Computed values

Q: What does B2GP-PLYP-D3(BJ)//ωB97X-D3(BJ) give for the ionizing collision of an electron with a free CuCl2 molecule producing CuCl + Cl⁺ + 2e (remark: not checked against measurements; the double hybrid and the other functionals disagree)?
A: The thermochemical onset at 0 K is 14.72 eV.

Q: What does ωB97M-V//ωB97X-D3(BJ) give for the dissociation of an isolated SiHF2 molecule into SiF2 and H⁻ upon capture of a free electron (remark: not checked against measurements)?
A: The thermochemical onset at 0 K is 0.79 eV.

Task: estimate the B2GP-PLYP-D3(BJ)//ωB97X-D3(BJ) result for the gas-phase dissociative electron attachment e⁻ + SiH2(nBu) → SiH2⁻ + nBu (remark: not checked against measurements).
Answer: thermochemical onset at 0 K 1.62 eV

Task: estimate the PBE0-D3(BJ)//ωB97X-D3(BJ) result for the gas-phase dissociative electron attachment e⁻ + HfI(NMe2)2 → HfI(NMe2)⁻ + NMe2 (remark: not checked against measurements).
Answer: thermochemical onset at 0 K 3.21 eV

Q: What does PBE0-D3(BJ)//ωB97X-D3(BJ) give for the electron-induced fragmentation of a free Al(NH3) molecule into a singly charged aluminum cation, neutral NH3 and 2 outgoing electrons (remark: not checked against measurements; a structure keeps a stray imaginary mode)?
A: The thermochemical onset at 0 K is 6.66 eV.

Q: What does r²SCAN-D4//ωB97X-D3(BJ) give for the gas-phase DEA reaction NbI2 + e⁻ → NbI⁻ + I (remark: not checked against measurements; a ground state's spin is unsure)?
A: The thermochemical onset at 0 K is 2.10 eV.

Q: What does B2GP-PLYP-D3(BJ)//ωB97X-D3(BJ) give for gas-phase PH3⁺ formation via e⁻ + SnH2(PH3) → SnH2 + PH3⁺ + 2e⁻ (remark: not checked against measurements)?
A: The thermochemical onset at 0 K is 10.36 eV.

Q: What does PBE0-D3(BJ)//ωB97X-D3(BJ) give for the gas-phase dissociative ionization e⁻ + B(OiPr)2 → B(OiPr)⁺ + OiPr + 2 e⁻ (remark: not checked against measurements)?
A: The thermochemical onset at 0 K is 12.20 eV.

Task: estimate the B2GP-PLYP-D3(BJ)//ωB97X-D3(BJ) result for Rh(OH)2⁺ formation from gas-phase RhO(OH)2 (e⁻ + RhO(OH)2 → Rh(OH)2⁺ + O + 2e⁻) (remark: not checked against measurements; a ground state's spin is unsure).
Answer: thermochemical onset at 0 K 13.20 eV

Q: What does ωB97M-V//ωB97X-D3(BJ) give for the gas-phase dissociative electron attachment e⁻ + AlMe2(nBu) → AlMe(nBu) + CH3⁻ (remark: not checked against measurements)?
A: The thermochemical onset at 0 K is 3.62 eV.

Task: estimate the r²SCAN-D4//ωB97X-D3(BJ) result for the gas-phase DEA reaction CuO2 + e⁻ → CuO⁻ + O (remark: not checked against measurements; the double hybrid and the other functionals disagree; a ground state's spin is unsure).
Answer: thermochemical onset at 0 K 1.59 eV

Q: What does r²SCAN-D4//ωB97X-D3(BJ) give for the gas-phase ion-pair formation e⁻ + NiHCl → NiCl⁺ + H⁻ + e⁻ (remark: not checked against measurements)?
A: The thermochemical onset at 0 K is 10.85 eV.

Task: estimate the PBE0-D3(BJ)//ωB97X-D3(BJ) result for the gas-phase dissociative electron attachment e⁻ + MoO(NMe2) → MoO + NMe2⁻ (remark: not checked against measurements).
Answer: thermochemical onset at 0 K 3.12 eV

Task: estimate the B2GP-PLYP-D3(BJ)//ωB97X-D3(BJ) result for the gas-phase dissociative ionization e⁻ + MoCp2Br → MoCp2 + Br⁺ + 2 e⁻ (remark: not checked against measurements).
Answer: thermochemical onset at 0 K 14.82 eV

Task: estimate the CCSD(T)//ωB97X-D3(BJ) result for the gas-phase dissociative ionization e⁻ + tBuCl → CH3CCl(CH2)CH3⁺ (rearranged) + H + 2 e⁻ (parent molecule: tert-butyl chloride).
Answer: thermochemical onset at 0 K 11.40 eV

Task: estimate the PBE0-D3(BJ)//ωB97X-D3(BJ) result for the gas-phase dissociative electron attachment e⁻ + BCl3(NCMe) → BCl2(NCMe)⁻ + Cl (NCMe: acetonitrile) (remark: not checked against measurements).
Answer: thermochemical onset at 0 K 2.06 eV